First-principles data

Task: estimate the PBEsol, harmonic result for Ba5Al12 [Immm].
Answer: lowest zone-centre optic phonon wavenumber calculated with PBEsol (negative when imaginary) 39 1/cm, highest Γ-point phonon frequency without LO-TO splitting (PBEsol) 336 1/cm, lowest phonon frequency at cell-doubling q-points (PBEsol, negative if imaginary) 11 1/cm, PBEsol frequency of the most unstable phonon mode (negative, or 0 if no mode is unstable) 0 1/cm, maximum phonon frequency (PBEsol) 336 1/cm and average phonon wavenumber in GGA-PBEsol 164 1/cm